Simulation summary

orthorhombic intermetallic TbPdSn in No. 62; r²SCAN; permittivity at 633 nm (ε1) 0.51; permittivity at 633 nm (ε2) 13
monoclinic ordered ZnGa0.5Al0.5 in No. 12; r²SCAN; bulk modulus 82 GPa
tetragonal intermetallic GdFe4Al8 in No. 139; r²SCAN; volume 14.7 Å³ per atom
orthorhombic intermetallic Ca2PtCuAl4 in No. 38; r²SCAN; unscreened plasma energy of free electrons 4.57 eV; least unscreened plasma energy over polarisations 3.94 eV; lowest plasmon 14.37 eV; plasmonic quality −ε1/ε2 at 633 nm 0.10; sunlight absorbed by an opaque piece 40 %; daylight through a 10 nm film 30 %
hexagonal intermetallic CaRhIn in No. 189; r²SCAN; reflectance (450 nm) 60 %; reflectance (550 nm) 59 %; reflectance (633 nm) 63 %; reflectance (650 nm) 63 %
triclinic C8H20BiCuI5N in No. 2; r²SCAN+rVV10 shifted to the HSE06 gap; refractive index at 589 nm (nearly perpendicular to the ac plane) 2.08; refractive index at 589 nm (nearly perpendicular to the ab plane) 2.10; refractive index at 589 nm (at 8° from a) 2.19
tetragonal Ca2TiRh4As3 (calcium titanium rhodium arsenide) in No. 115; r²SCAN; absorption of a small sphere in water (400 to 700 nm) 15 μm²/μm³; absorption of a small sphere in water (700 to 1350 nm) 6.1 μm²/μm³
CaRhAs2 in P4/nmm; r²SCAN; mean Bader basin volume (Ca) 13.5 Å³; mean Bader basin volume (Rh) 17.8 Å³; mean Bader basin volume (As) 24.6 Å³